Calculated properties

clean GaN(10-10), Hf atom (in Cl3Hf; bonded to 3 Cl, and to 2 N and Ga of the surface) of the adsorbed product of the step HfCl4 → HfCl3* + Cl*, coverage 1.01 per nm² / HSE06 ΔSCF on r²SCAN+rVV10 geometries (remark: its lab check passed, but had no case like this; its calibration, in a metal, may not carry over; the product may have lower forms; less sure, as electrons probably drifted into a level that the hole pulls down; less sure for a transition metal in a compound) / core-level Hf 4f7/2 binding energy (from the vacuum level of the adsorbate-free surface, calibrated to one measured line) 22.06 eV